Calculated properties

compound & space group & case & theory & result \\
\hline
In3AlP3As & Pmm2 & neutral As vacancy, 32-atom cell, from the pure elements & r2SCAN+D4 & defect formation energy 2.65 eV \\
Cs$_{2}$ZnCl$_{4}$F & P4/mmm, tetragonal & - & DFT-PBEsol & volume 29.4 Å³ per atom \\